Simulation summary

Within r²SCAN+D3(BJ), Pt$_3$S$_7$SeSn (Cm) is found to have an a of 22.50 Å, a cell parameter along the b axis of 3.593 Å, a lattice parameter c of 6.212 Å and a conventional unit cell angle β of 105.4 degrees. The (001) surface of Pb2CdTe3 (Immm) (19.9 Å film) was studied in SCAN+rVV10, where its electron affinity (EA) equals 4.36 eV. Al$_6$As$_4$GaP$_3$ (C2/m) was studied in HISS, where its electronic DOS in a window of about ±0.4 eV centered on the Fermi energy equals 0.281 states/eV per atom. Au$_6$Cu$_5$In(001) (P2/m) (d$_{slab}$ = 19.9 Å) was studied in hybrid DFT (HSE06) (remark: doubtful: it includes the strain energy of another functional's geometry), where its E$_{surf}$ equals 1.10 J/m².